Computed values

compound & symmetry & expt. & method & bulk modulus [GPa] \\
\hline
ScVO$_2$(SeO$_3$)$_2$ & P2$_1$/c, monoclinic & - & r²SCAN & 37 \\
Ca$_2$Pd$_4$P$_3$ & I$\bar{4}$m2, tetragonal & - & r²SCAN & 114 \\
FeWO4Cl & P4/nmm & - & r2SCAN+U+rVV10 & 46 \\
RhPdB & Fdd2, orthorhombic & - & r²SCAN & 237 \\
Sr$_5$Pd$_2$Bi$_5$ & C2/m, monoclinic & - & r2SCAN+rVV10 & 43 \\
Zr$_2$N & I4$_1$/amd, tetragonal & - & r²SCAN & 169 \\
Y$_2$AuS & Cmcm, orthorhombic & - & r²SCAN & 93 \\
Sc5PS4 & Immm & - & r²SCAN & 105 \\
DyIrSi3 & I4mm & - & r²SCAN & 140 \\
Zr$_3$FeSi$_3$ & C2/m, monoclinic & - & r²SCAN & 147 \\
C$_6$H$_{16}$N$_2$O$_7$P$_2$Zn & P$\bar{1}$, triclinic & - & r2SCAN+rVV10 & 30 \\
ilmenite lithium niobate & - & LiNbO3 (R3c): bulk modulus = 112 GPa & r²SCAN & 90 \\